Formula & Symmetry & System & Method & Substitution energy [eV] \\
\hline
Ag2Al4CuIr & P3m1 & substitutional Au impurity at the Ir site, 1 out of 4 & r2SCAN+rVV10 & 0.96 \\